| crystal | system | functional | remark | stable charge state in the p-type limit (EF at the top of the 4H-SiC valence band) [e] | thermodynamically stable charge state with the Fermi level at the 4H-SiC CBM [e] |
|---|---|---|---|---|---|
| C vacancy near the SiO2/4H-SiC interface, with SiO2 on both polar faces | 4H-SiC(0001)/SiO2, Si face, interface 1, 6.4 Å inside the SiC, site coordination 4 Si | HSE06 | one site in one model; shallow levels aren't counted | 2 | -2 |